Calculated properties

Formula & Method & Result \\
\hline
+1%-strained Cu/Ni(111) surface at 100 Pa and 220 °C & RPBE & lowest exchange energy with the second layer 0.29 eV; barrier of O + H 1.10 eV; barrier of OH + H 1.01 eV \\
Ag$_3$Pd/Pd(111) at 180 °C and 10000 Pa & RPBE & lowest exchange energy with the second layer 0.15 eV; barrier of O + H 0.72 eV; barrier of OH + H 0.68 eV \\
Ni3Pd/Ni(111) at +2% strain, 50 °C & VASP (RPBE) & lowest exchange energy with the second layer 0.56 eV; CO adsorption energy -1.38 eV; C-O stretch of atop CO 2037 cm⁻¹; CO coverage 0.50 ML \\
(0001) surface of osmium strained by +2% and held at 25 °C under a pressure of 100 Pa & our DFT code (PBE) & lowest exchange energy with the second layer 0.00 eV; barrier of OH + H 0.86 eV \\
Pt$_3$Au/Os(0001) (ε = −1.5%, T = 25 °C, p = 1 Pa) & VASP (RPBE) & lowest exchange energy with the second layer 1.49 eV; barrier of O + H 0.97 eV; barrier of OH + H 0.60 eV; log10 of the cleaning time in seconds 4.37 \\
Pd$_3$Zn overlayer on the Rh(111) substrate at 285 °C & our DFT code (PBE) & lowest exchange energy with the second layer 0.37 eV; CO adsorption energy -1.60 eV; M-CO stretch of atop CO 435 cm⁻¹; C-O stretch of atop CO 2055 cm⁻¹ \\
iridium on rhenium on ruthenium (0001) at a temperature of 150 °C and a pressure of 100 Pa & RPBE & lowest exchange energy with the second layer 0.34 eV; barrier of OH + H 0.51 eV \\
+1% strained Ir$_3$Pt/Ru/Rh(111) surface & VASP (RPBE) & lowest exchange energy with the second layer 0.10 eV; height of OH above the scaling line 0.05 eV; overpotential of oxygen reduction 0.963 V; dissolution potential 1.27 V \\
Ag$_3$Cu/Ag(111) at 400 °C and 10000 Pa & RPBE & lowest exchange energy with the second layer -0.17 eV; barrier of O + H 0.80 eV \\
Pt$_3$Ag on Re(0001) at 180 °C and +1% strain & VASP (RPBE) & lowest exchange energy with the second layer 1.04 eV; M-CO stretch of atop CO 439 cm⁻¹; C-O stretch of atop CO 2048 cm⁻¹ \\
Cu/Pd(111) at 190 °C with an interlayer of Ir and −2% strain on the slab & VASP (RPBE) & lowest exchange energy with the second layer 0.05 eV; CO adsorption energy -0.710 eV; M-CO stretch of atop CO 408 cm⁻¹; C-O stretch of atop CO 2045 cm⁻¹ \\
Pt-terminated Pt/Re bilayer supported on Ru(0001) at T = 200 °C & VASP (RPBE) & lowest exchange energy with the second layer 1.10 eV; M-CO stretch of atop CO 439 cm⁻¹; C-O stretch of atop CO 2069 cm⁻¹; desorption temperature 253 K; CO coverage 0.002 ML \\
Os$_3$Au/Ru(0001) (ε = −1%, T = 150 °C, p = 100 Pa) & RPBE & lowest exchange energy with the second layer -0.24 eV; barrier of O + H 1.67 eV; barrier of OH + H 0.87 eV \\
platinum (111) surface covered with copper and topped with gold & our DFT code (PBE) & lowest exchange energy with the second layer 0.68 eV; height of OH above the scaling line 0.03 eV; overpotential of oxygen reduction 0.840 V; dissolution potential 1.69 V \\
Cu$_3$Pd/Ir(111) at 35 °C and 100 Pa & our DFT code (PBE) & lowest exchange energy with the second layer 0.83 eV; barrier of O + H 0.89 eV; log10 of the cleaning time in seconds 1.16 \\
Pd3Ag/Pt(111) at −1.5% strain, 120 °C & VASP (RPBE) & lowest exchange energy with the second layer 0.03 eV; M-CO stretch of atop CO 444 cm⁻¹; C-O stretch of atop CO 2058 cm⁻¹ \\
Ag(111) at 300 °C and 100 Pa & RPBE & lowest exchange energy with the second layer 0.00 eV; barrier of O + H 0.70 eV; barrier of OH + H 0.68 eV \\
Cu on Ru(0001) at 100 Pa and 80 °C & VASP (RPBE) & lowest exchange energy with the second layer 1.32 eV; barrier of O + H 1.01 eV; log10 of the cleaning time in seconds 3.10 \\
Pt$_3$Au overlayer on the Pt(111) substrate at 250 °C & VASP (RPBE) & lowest exchange energy with the second layer 0.37 eV; CO adsorption energy -1.38 eV; M-CO stretch of atop CO 500 cm⁻¹; C-O stretch of atop CO 2080 cm⁻¹ \\
Pt$_3$Rh/Ir(111) at 250 °C and 10000 Pa & our DFT code (PBE) & lowest exchange energy with the second layer 0.03 eV; barrier of OH + H 0.26 eV; log10 of the cleaning time in seconds -4.04 \\
Os$_3$Au/Os(0001) at 400 °C and 10000 Pa & our DFT code (PBE) & lowest exchange energy with the second layer 2.20 eV; barrier of O + H 1.76 eV; barrier of OH + H 1.06 eV; log10 of the cleaning time in seconds -0.04 \\
Pd3Au/Pd(111) & VASP (RPBE) & lowest exchange energy with the second layer 0.37 eV; height of OH above the scaling line 0.20 eV; overpotential of oxygen reduction 0.706 V; overpotential of hydrogen evolution 0.27 V \\
Pt$_3$Au on Re(0001) at 200 °C and −1% strain & VASP (RPBE) & lowest exchange energy with the second layer 0.68 eV; M-CO stretch of atop CO 430 cm⁻¹; C-O stretch of atop CO 2061 cm⁻¹; desorption temperature 272 K; CO coverage 0.007 ML \\
Pt3Au/Ir(111) at +2% strain, 120 °C & RPBE & lowest exchange energy with the second layer 0.85 eV \\
Ru3Os/Os(0001), 50 °C, 1000 Pa & RPBE & lowest exchange energy with the second layer 0.13 eV; barrier of O + H 1.69 eV; barrier of OH + H 1.03 eV \\
Pt-terminated Pt/Pd bilayer supported on Re(0001) at T = 150 °C & RPBE & lowest exchange energy with the second layer -0.18 eV \\
Pt$_3$Ga/Ru(0001) at 170 °C and 10000 Pa & VASP (RPBE) & lowest exchange energy with the second layer 1.05 eV; barrier of O + H 0.95 eV; barrier of OH + H 0.74 eV; log10 of the cleaning time in seconds -1.21 \\
Pt/Ir/Pt(111) sandwich structure with a lattice strain of +1% & our DFT code (PBE) & lowest exchange energy with the second layer 0.31 eV; overpotential of oxygen reduction 0.816 V; overpotential of hydrogen evolution 0.27 V; dissolution potential 1.38 V \\
Cu$_3$Pd on Ru(0001) at 90 °C and +0.8% strain & VASP (RPBE) & lowest exchange energy with the second layer 1.42 eV; CO adsorption energy -1.05 eV; M-CO stretch of atop CO 409 cm⁻¹; C-O stretch of atop CO 2056 cm⁻¹ \\
Pt$_3$In on Re(0001) at 200 °C and −1% strain & RPBE & lowest exchange energy with the second layer 0.89 eV \\
Pt$_3$Au on Ru(0001) at 200 °C and −1% strain & VASP (RPBE) & lowest exchange energy with the second layer 0.90 eV; M-CO stretch of atop CO 460 cm⁻¹; C-O stretch of atop CO 2075 cm⁻¹; desorption temperature 255 K; CO coverage 0.002 ML \\
Rh on Ir(111) at 100 Pa and 100 °C & our DFT code (PBE) & lowest exchange energy with the second layer -0.02 eV; barrier of O + H 1.04 eV; barrier of OH + H 0.81 eV; log10 of the cleaning time in seconds 0.26 \\